Calculations on the W/o-Hf₀.₅Zr₀.₅O₂/W stack in short circuit ((001)-oriented Pca2_1 film, (110)-oriented metal) (8 cation planes thick, ordered alloy, bcc W strained to fit the film, abrupt single-domain model, polarization counted from cubic fluorite, with Sr in place of all the outermost cations and 1 O removed for each outermost cation at its top interface, at the top electrode) with PBEsol on r2SCAN+rVV10 geometries (remark: the same calculation in r2SCAN+rVV10 missed its lab check; includes any change in the interface's bonding) yield a change in the electron barrier on polarization switching (pointing away from the electrode minus toward it) of -1.45 eV.
Calculations on the gas-phase ligand exchange Ir(cod)Cp + AlCl3 → Ir(cod)Cl + AlCpCl2 (cod: 1,5-cyclooctadiene) with PW6B95-D3(BJ) on a saddle from the learned potential OrbMol-v2 (remark: not checked against measurements; DFT didn't confirm this saddle) yield a transition-state electronic energy relative to the separated reactants (singlet path, step 1 of 2) of 1.5 kJ/mol.
Calculations on the band of the bend of OH bonded to Si (mixed with the Si-O stretch of OH bonded to Si; motion of the slab's own bonds; 5 modes per cell) at the reacting site after the step O-H* + HfCl4 → O-HfCl3* + HCl on Si(111), with one OH on each top Si atom (1.2 nm² cell) with r2SCAN+rVV10 (remark: an idealized termination; the product may have lower forms) yield a harmonic wavenumber of the band's lowest mode of 888 cm-1, a harmonic wavenumber of the band's highest mode of 937 cm-1, a harmonic wavenumber (as seen by a field normal to the surface) of 932 cm-1 and a harmonic wavenumber (as seen by a field parallel to the surface) of 905 cm-1.
Calculations on the (V(O)–W(Hf)) defect complex in ordered Hf₀.₅Zr₀.₅O₂ in Pc (polar orthorhombic phase, Hf and Zr in alternate (001) planes, charge -2, on the O site with 2 Zr at 2.04 to 2.16 Å and 1 Hf at 2.13 Å) with r2SCAN yield a Bader charge of O (one atom 3.1 Å from the defect's centre) of -1.34 e, a Bader charge of Hf (one atom 3.2 Å from the defect's centre) of 2.59 e, a Bader charge of O (one atom 3.2 Å from the defect's centre) of -1.34 e, a Bader charge of O (one atom 3.4 Å from the defect's centre) of -1.35 e, a Bader charge of O (mean over 2 atoms 3.5 Å from the defect's centre) of -1.35 e and a Bader charge of O (one atom 3.6 Å from the defect's centre) of -1.35 e.
With optB88-vdW//rev-vdW-DF2, we obtain for the reaction Ti(CH3)2Cp2* + H* → Ti(CH3)2(Cp)* + CpH* on Si/Ti-terminated Ti5Si3(0001) (remark: this method puts whole depositions too far uphill; the program warned about an electronic state) a reaction energy (each species adsorbed separately) of -0.80 eV.
Calculations on Reᵢ in cubic RuSi in Pm3̄m with optB86b-vdW on r2SCAN geometries (remark: not checked against measurements; it pushes an atom of Ru off its site) yield a solution energy (against bulk Re) of 7.34 eV.
With PBEsol, we obtain for fluorine atoms randomly occupying nitrogen lattice sites in trigonal Ta₂N in P3̄m1 (3.0 per 100 lattice sites, or 9% of the N sites) (remark: many defects may have changed form on relaxing) a density of states at the Fermi level of 0.43 states/(eV atom).
Calculations on the reaction cod* → cyclo[CH2CH2CHCHCH2CHCHCH]* + H* on Al/Cu-terminated η2-CuAl(001) (axes b < c < a) (cod: 1,5-cyclooctadiene) with harmonic transition-state theory on optB88-vdW//rev-vdW-DF2 (remark: the same calculation in rev-vdW-DF2 missed its lab check on barriers) yield a log10 of the forward rate constant in s⁻¹ (200 °C) of 3.8, a log10 of the forward rate constant in s⁻¹ (300 °C) of 5.3, a log10 of the forward rate constant in s⁻¹ (400 °C) of 6.3, a log10 of the backward rate constant in s⁻¹ (300 °C, per site at unit coverages) of 6.1 and a log10 of the reaction probability per collision from the gas (300 °C) of -0.1.
Calculations on the band of the antisymmetric N-C stretch of CH3 bonded to N (3 modes per cell) at the reacting site after the step O-H* + Hf(NMe2)4 → O-Hf(NMe2)3* + HNMe2 on Si₀.₅Ge₀.₅(100), with OH on each dimer's Si and H on its Ge, on alternate sides of the row (1.2 nm² cell) with r2SCAN+rVV10 (remark: not checked against measurements; one random arrangement of the alloy; the product may have lower forms) yield an infrared intensity (per cell, field normal to the surface) of 38 km/mol.
Calculations on inward fluorine diffusion at ZrSi₂(021) (Si-terminated) (axes c < a < b, the most weakly bound atom of an adsorbed layer of 9.8 F atoms/nm² (6 per cell), with the others left on the surface, from its most stable site up to 2.58 Å deep to that 2.58 to 5.16 Å deep) with BEEF-vdW on rescaled rev-vdW-DF2 geometries (remark: not checked against measurements; metastable, as a structure with a displaced host atom lies lower; the saddle leads to a state with another adatom moved) yield an overall barrier (without zero-point energy) of 0.70 eV.
Calculations on orthorhombic NiSi in Pnma (MnP-type structure, axes b < a < c, in uniaxial strain normal to (010), lateral lattice held) with r2SCAN (remark: past the first instability in r2SCAN) yield a lowest phonon frequency (over a small supercell's wavevectors without the translations, negative if imaginary, at 15% tensile strain) of -0.73 THz, a lowest phonon frequency (over a small supercell's wavevectors without the translations, negative if imaginary, at 18% tensile strain) of -2.44 THz and a lowest phonon frequency (over a small supercell's wavevectors without the translations, negative if imaginary, at 30% tensile strain) of -4.14 THz.
Calculations on a Zn atom (bonded to 4 O; 3.18 Å from the defect) at interstitial H (charge +1; as a hydroxyl; nearest metals Zn at 2.3 Å, In at 2.5 Å, In at 2.5 Å, In at 2.7 Å and In at 2.8 Å) in In-Zn-O in the amorphous phase (In:Zn at. ratio 1:3) with r2SCAN (remark: not checked against measurements; a learned potential made the glass; without the cell's charged background, about 0.2 eV higher per unit of positive charge; with the core hole its sign may differ) yield an initial-state Zn 1s binding-energy shift (relative to its element's mean in the defect-free film) of -0.13 eV and an initial-state Zn 1s binding-energy shift (relative to the same atom without the defect) of 0.08 eV.